Simulation summary

When ordered Hg0.2Zn0.8Se0.2Te0.8 (Cm, no. 8) (+1.5% (001) biaxial strain, out-of-plane dimension fixed) is calculated with Stillinger-Weber (force field), the lowest zone-center optical phonon frequency (negative if imaginary) is 41.89 cm-1. When Sc2FeRuIn2 (Amm2, no. 38) (+3.6% axial strain in the [100] direction) is calculated with MACE-MPA-0 (machine-learned potential) (remark: without LO-TO splitting), the highest phonon wavenumber at q = 0 (without LO–TO splitting) is 236 cm-1. When K3H2F (P-3m1, no. 164) is calculated with r2SCAN0, the calculated E_gap is 5.6 eV. When W3Ta (R-3m, no. 166) (same cell size and shape as W3Fe) is calculated with SOGGA, the density of states within about 0.4 eV of the Fermi energy is 0.356 states/eV per atom. When Pt6InGe (P4/mmm, no. 123) is calculated with HSE06, the lowest zone-center optical phonon frequency (negative if imaginary) is 64.72 cm-1. When Sc2AsO (R-3m) is calculated with HSE06, the calculated E_gap is 0.0 eV. We ran PBEsol on Rb4SnP2 (R-3m, no. 166) (remark: without LO-TO splitting) and found that its highest phonon wavenumber at q = 0 (without LO–TO splitting) is 296 cm-1. We ran HSE06 on PoO2 (Fm-3m, no. 225) (+3% (001) biaxial strain, out-of-plane dimension fixed) (remark: without LO-TO splitting) and found that its highest phonon wavenumber at q = 0 (without LO–TO splitting) is 461 cm-1. We ran rVV10 on Hf2SnPtSe8 (P2/m) and found that its volume per atom is 25 Å³ per atom. When NaZnAsO4 (I-4, no. 82) (+1% axial strain in the [100] direction) is calculated with r2SCAN, the static dielectric constant is 7. When YMo5 (P4/mmm) (on the lattice of ScMo5) is calculated with PBEsol, the bulk resistivity × MFP, c direction is 13.86 10⁻¹⁶ Ω m². We ran PBEsol on Nb3CN2 (P-62m) and found that its basal-plane ρλ is 15.50 10⁻¹⁶ Ω m², its bulk resistivity × MFP, c direction is 14.48 10⁻¹⁶ Ω m², its ν_H is 0.244, its aggregate compressional wave velocity V_P is 8.463 km s⁻¹, its polycrystalline transverse sound velocity is 4.922 km s⁻¹ and its θ_D from the mean sound velocity is 734.8 K. We ran r2SCAN on CoPtGe (F-43m, no. 216) and found that its E_f is -0.1 eV atom⁻¹. We ran PBEsol on ScIrRhGa (F-43m, no. 216) (same cell size and shape as ScIrCoGa) (remark: without LO-TO splitting) and found that its highest phonon wavenumber at q = 0 (without LO–TO splitting) is 304 cm-1. When CaTlSeCl (R3m, no. 160) (same cell size and shape as CaTlSeBr) is calculated with HSE06, the calculated E_gap is 3.2 eV. We ran GFN1-xTB (tight binding) on WHfMo2S8 (P-6m2, no. 187) (remark: doubtful: it relaxed to a cell whose proportions differ from the given one's by over 8%) and found that its calculated E_gap is 0.3 eV.